Formula	Space group	System	Functional	Remark	Result
hexagonal lanthanum sesquioxide	-	Fe_La defect, charge +3, spin 2, about C1 symmetry, nucleus: O with 1 Fe at 1.73 Å and 3 La at 2.65 to 2.79 Å, 1.73 Å from the atom with the most spin	HSE06	this charge is never the stable one; a lower, rearranged state exists; the sign means little, as η is near 1	nuclear quadrupole coupling constant of ¹⁷O -2.14 MHz; η_EFG 0.91
baddeleyite (zirconium(IV) oxide)	-	Y_Zr–N_O pair, charge +1, spin 1/2, on the O site with 3 Zr at a mean 2.09 Å, about C1 symmetry, nucleus: O with 3 Zr at 2.08 to 2.17 Å, 2.63 Å from the atom with the most spin	r2SCAN on HSE06 geometries	-	nuclear quadrupole coupling constant of ¹⁷O 0.49 MHz; spin-up minus spin-down electron count in the atom's Voronoi cell 0.033 electrons
β-gallium sesquioxide	C2/m, No. 12	Sn_Ga–Ca_Ga pair, charge +1, spin 1/2, on the Ga site with 6 O at a mean 2.00 Å and the Ga site with 6 O at a mean 2.00 Å, about C1 symmetry, nucleus: O with 3 Ga at 1.84 to 1.97 Å, 2.78 Å from the atom with the most spin	r2SCAN on HSE06 geometries	-	nuclear quadrupole coupling constant of ¹⁷O 3.31 MHz; spin-up minus spin-down electron count in the atom's Voronoi cell 0.109 electrons
rutile titanium(IV) oxide	P42/mnm, No. 136	Os_Ti defect, charge 0, spin 1, about D2h symmetry, nucleus: O with 3 Ti at 1.90 to 1.99 Å, 5.39 Å from the atom with the most spin, mean of 4 alike	r2SCAN on HSE06 geometries	the sign means little, as η is near 1	nuclear quadrupole coupling constant of ¹⁷O 1.37 MHz
HfZrO4 (hafnium zirconate)	Pc, No. 7	Co_Hf defect, polar orthorhombic phase, Hf and Zr in alternate (001) planes, charge -2, spin 3/2, about C1 symmetry, nucleus: O with 2 Zr at 2.11 to 2.21 Å, 1 Co at 2.14 Å and 1 Hf at 2.19 Å, 2.14 Å from the atom with the most spin	r2SCAN on HSE06 geometries	-	nuclear quadrupole coupling constant of ¹⁷O -0.77 MHz; spin-up minus spin-down electron count in the atom's Voronoi cell 0.036 electrons
HfSiO4 (hafnium(IV) silicate)	I41/amd, No. 141	Ti_Hf–Si_Hf pair, charge -1, spin 1/2, about Cs symmetry, nucleus: O with 2 Si at 1.64 to 1.69 Å, 2.84 Å from the atom with the most spin	r2SCAN on HSE06 geometries	-	nuclear quadrupole coupling constant of ¹⁷O -7.34 MHz; spin-up minus spin-down electron count in the atom's Voronoi cell 0.022 electrons
alpha-aluminum(III) oxide	R-3c, No. 167	Hf_Al–Ca_Al pair, charge +2, spin 1, about C1 symmetry, nucleus: O with 3 Al at 1.86 to 1.93 Å and 1 Ca at 2.14 Å, 2.14 Å from the atom with the most spin	r2SCAN on HSE06 geometries	-	nuclear quadrupole coupling constant of ¹⁷O -5.45 MHz; spin-up minus spin-down electron count in the atom's Voronoi cell 0.377 electrons
HfO2	Pca21	W on Hf's site, charge -3, spin 1/2, about C1 symmetry, nucleus: O with 1 W at 2.03 Å and 3 Hf at 2.04 to 2.86 Å, 2.03 Å from the atom with the most spin	DD-PBE0 on HSE06 geometries	the electron may be partly the host's own; the sign means little, as η is near 1	nuclear quadrupole coupling constant of ¹⁷O -2.76 MHz